Simulation summary

TeS7 (P2_1/c), light: 450, lifetime: 1, gap: HSE06, bands: semilocal, shift: -0.08 | HSE06, with r²SCAN's spin-orbit correction and a shift set by hand (remark: with an input set by hand) | calculated band gap in the cell 2.41 eV
ordered GaAs0.25P0.75 (P-43m) | HSE06, with r²SCAN's spin-orbit correction | calculated band gap in the cell 1.90 eV [measured: GaAs0.25P0.75 (alloy, F-43m): band gap = 2.12 eV (300 K, indirect, single-crystal epitaxial film, optical measurement)]